Calculated properties

Crystal, Space group, System, Functional, Remark, Result
BaPbTi2O6, Amm2, +1.6% uniaxial strain along [001], DFT (PBEsol), -, energy relative to the unstrained structure 1.186 meV atom⁻¹; uniaxial tensile stress (negative in compression) 2.154 GPa
TaWC2, C2/m, -0.75% biaxial strain in the (001) plane, MACE-MPA-0 (machine-learned potential), -, energy relative to the unstrained structure 2.359 meV atom⁻¹; ⟨σ_∥⟩ (tension positive) -4.726 GPa
gallium telluride, -, "2D sheet, +4% uniaxial strain in its plane, at right angles to a shortest lattice vector", PBEsol+D3, doubtful: it includes the strain energy of another functional's geometry, energy relative to the unstrained structure 10.22 meV atom⁻¹
Hf1 O3 Te1 Zr1, -, "2D sheet, -1% uniaxial strain along a shortest lattice vector", PET-MAD-S 1.6 (machine-learned potential), -, energy relative to the unstrained structure 1.001 meV atom⁻¹; 2D uniaxial stress σ (positive in tension) -1.332 N/m
InGaSeTe, R3m, "-3% biaxial strain in the (0001) plane, other dimensions held", PBE+D3(BJ), -, energy relative to the unstrained structure 14.91 meV atom⁻¹; ⟨σ_∥⟩ (tension positive) -2.810 GPa
As3 Ga2 In1, No. 119, +2.4% biaxial strain in the (001) plane, DFT (PBEsol), -, energy relative to the unstrained structure 7.982 meV atom⁻¹; ⟨σ_∥⟩ (tension positive) 2.129 GPa
As1 B1 In1 P1, No. 31, -0.8% biaxial strain in the (001) plane, DFT (PBEsol), -, energy relative to the unstrained structure 1.236 meV atom⁻¹; ⟨σ_∥⟩ (tension positive) -1.286 GPa
Ti4W3IrSi8, Pm, +3% uniaxial strain along [010], PET-MAD-S 1.6 (machine-learned potential), doubtful: it relaxed to a cell whose proportions differ from the given one's by over 8%, energy relative to the unstrained structure 2.378 meV atom⁻¹; uniaxial tensile stress (negative in compression) 1.637 GPa
NiPt, R-3m, +1.2% uniaxial strain along [0001], MEAM (force field), -, energy relative to the unstrained structure 1.278 meV atom⁻¹; uniaxial tensile stress (negative in compression) 2.582 GPa
C5 Si3, No. 215, -1.5% biaxial strain in the (001) plane, PBE+D3, -, energy relative to the unstrained structure 6.980 meV atom⁻¹; ⟨σ_∥⟩ (tension positive) -8.312 GPa
NiSb2, Pnnm, +1.2% biaxial strain in the (001) plane, DFT (PBE), doubtful, energy relative to the unstrained structure 3.155 meV atom⁻¹
MoCr3, Cmmm, "+3% uniaxial strain along [010], other dimensions held", SevenNet-l3i5 (machine-learned potential), -, energy relative to the unstrained structure 11.12 meV atom⁻¹; uniaxial tensile stress (negative in compression) 9.053 GPa
beta-germanium nitride, No. 176, +1.5% uniaxial strain along [1-100], DFT (PBE), -, energy relative to the unstrained structure 1.723 meV atom⁻¹; uniaxial tensile stress (negative in compression) 2.845 GPa
TiCo2Al, P4/mmm, -4.5% uniaxial strain along [001], SevenNet-0 (machine-learned potential), -, energy relative to the unstrained structure 5.641 meV atom⁻¹; uniaxial tensile stress (negative in compression) -3.280 GPa
Co3 Si5 Zn1, No. 156, +2.4% biaxial strain in the (0001) plane, GFN1-xTB (tight binding), -, energy relative to the unstrained structure 11.07 meV atom⁻¹; ⟨σ_∥⟩ (tension positive) 4.783 GPa
Cs1 Mn2 P2, No. 139, -0.8% biaxial strain in the (001) plane, MACE-MPA-0 (machine-learned potential), -, energy relative to the unstrained structure 1.017 meV atom⁻¹; ⟨σ_∥⟩ (tension positive) -0.956 GPa
S1 Se1 Zn2, No. 115, +1.2% uniaxial strain along [001], DFT-LDA, -, energy relative to the unstrained structure 0.537 meV atom⁻¹; uniaxial tensile stress (negative in compression) 0.719 GPa
Mg2SnSiN4, C2, "+3.6% biaxial strain in the (001) plane, other dimensions held", SevenNet-l3i5 (machine-learned potential), -, energy relative to the unstrained structure 32.65 meV atom⁻¹; ⟨σ_∥⟩ (tension positive) 10.85 GPa
Co1 Fe3 Ni1 Pt1, No. 156, -2.25% biaxial strain in the (0001) plane, PET-OMat-S (machine-learned potential), -, energy relative to the unstrained structure 14.29 meV atom⁻¹; ⟨σ_∥⟩ (tension positive) -8.619 GPa
PtPdNi2Si4, Pm, +0.8% biaxial strain in the (001) plane, PET-OMat-S (machine-learned potential), -, energy relative to the unstrained structure 1.194 meV atom⁻¹; ⟨σ_∥⟩ (tension positive) 1.733 GPa
WMoO6, P4mm, "+1.6% uniaxial strain along [100], other dimensions held", HSEsol, doubtful: it includes the strain energy of another functional's geometry, energy relative to the unstrained structure 15.83 meV atom⁻¹
Cd1 S2 Zn1, No. 186, "+2% biaxial strain in the (10-10) plane, other dimensions held", Stillinger-Weber (force field), -, energy relative to the unstrained structure 9.339 meV atom⁻¹; ⟨σ_∥⟩ (tension positive) 3.150 GPa
Ba2 O6 Ti1 Zr1, No. 123, "-3% uniaxial strain along [110], other dimensions held", rigid-ion Morse (force field), -, energy relative to the unstrained structure 12.15 meV atom⁻¹; uniaxial tensile stress (negative in compression) -10.01 GPa
half-Heusler LiMgP, No. 216, "+1% uniaxial strain along [110], other dimensions held", DFT (PBEsol), -, energy relative to the unstrained structure 0.549 meV atom⁻¹; uniaxial tensile stress (negative in compression) 1.113 GPa